1. wollastonite-type calcium metagermanate: hybrid DFT (HSE06) heat of formation -2.40 eV/atom; vs experimental value: formation enthalpy -1285.3 kJ/mol (triclinic, 298 K)
2. Ba2Y2O5 (C2/m), Mg in an interstitial position (Mg_{i}): the study of a defect (r2SCAN, against HSE06's band edges) defect formation energy at mid-gap under the most favorable growth conditions -0.51 eV, midgap interstitial formation energy E_form relative to the elemental phase -1.00 eV
3. Fe13Co3 (P4/mmm): DFT (r2SCAN) bulk modulus B0 192 GPa
4. Sc16Ge15RuO56 (R-3m): DFT (r2SCAN) cell volume per atom 10.1 Å³/atom
5. rutile iridium(IV) oxide(100) surface: DFT (r2SCAN) work function φ 6.15 eV
6. V3WO4(PO4)4 (P2): r2SCAN+rVV10 (remark: the magnetic order is undecided) largest atomic magnetic moment 0.33 μ_B, net magnetization 0.04 T, abs(P(EF)) 100 %, energy of the lowest non-ferromagnetic order relative to the ferromagnetic state 1 meV per magnetic atom
7. Sr3Fe2O5 (Immm), (110) surface: DFT (r2SCAN) surface energy γ 0.86 J/m^2
8. NiBe8Si7As12P4 (P1): DFT (r2SCAN) density 3.84 g/cc, decomposition energy ΔEd (compound minus competing phases) 62 meV per atom, cohesive energy 3.89 eV/atom, Fermi-level density of states 0.13 per eV per atom
9. corundum-type Mg4Ta2O9 (P-3c1), interstitial H: the study of a defect (r2SCAN, against HSE06's band edges) defect formation energy at mid-gap under the most favorable growth conditions 0.94 eV
10. Na6GaAs3 (P21/c), (111) surface: r2SCAN+rVV10 surface energy γ 0.47 J/m^2
11. Ba7La16Cu4Pt4VO40 (C2): r2SCAN+U density 7.30 g/cc, decomposition energy ΔEd (compound minus competing phases) 96 meV per atom
12. zinc telluride (ZnTe) (F-43m): r2SCAN+rVV10 magnetization M 0.00 μB/atom
13. AlGe (Pbca): DFT (r2SCAN) heat of formation 0.06 eV/atom
14. NiGeO3(0001) surface (R-3): DFT (r2SCAN) IP 5.34 eV
15. ordered Mg0.8Cd0.2Te(120) surface (I-4), slab: large: the study of adsorption in HSE06+D4 (starting from r2SCAN+rVV10's structures) CO adsorption energy (HSE06+D4) -0.52 eV
16. Ca3PbS4(0001) surface (R-3m): HSE06, as a correction to r2SCAN+rVV10 ionization energy of the lowest-energy surface (HSE06) 4.41 eV, E_vac − EC (HSE06) 1.41 eV
17. zincblende indium monophosphide(100) surface: DFT (r2SCAN) surface energy γ 0.96 J/m^2; vs experimental value: InP (F-43m): surface energy 0.86 J/m² ((110) face, fracture surface energy)
18. ordered Ba0.4Ca0.6AlSi (P-6m2): DFT (r2SCAN) rigidity modulus 42 GPa, modulus of elasticity in tension 100 GPa
19. ZrMnNi (Amm2): DFT (r2SCAN) elongation of the crystal's equilibrium form 1.03, Wulff shape flatness 1.04, area-averaged γ of the equilibrium crystal shape (ECS) 2.02 J/m^2, ΔEf (5 nm particle) -0.059 eV/atom, sphericity of the Wulff shape 0.97
20. ScSb2 (I4/mcm): DFT (r2SCAN) rigidity modulus 21 GPa, modulus of elasticity in tension 57 GPa
21. AgAlSeS (Cc): DD-r2SCANH with spin-orbit coupling computed bandgap energy 3.22 eV
22. orthorhombic calcium dibromide: r2SCAN+rVV10 density 3.45 g/cc, decomposition energy ΔEd (compound minus competing phases) 6 meV per atom, cohesive energy 4.02 eV/atom; vs experimental value: density 3.353 g/cm³ (given as specific gravity), cohesive energy 3.76 eV per atom (heats of formation)
23. GaZr4N3 (P63/mmc): DFT (r2SCAN) heat of formation -1.61 eV/atom
24. strontium nickel tungstate (Sr2NiWO6) (P21/c), face: (0 1 0), u: Ni 4.4: r2SCAN+U with 4.4 eV on Ni overpotential for the oxygen evolution reaction (OER) 1.36 V, reaction free energy of the OH* → O* step 2.59 eV, OH* binding free energy ΔG_OH 0.62 eV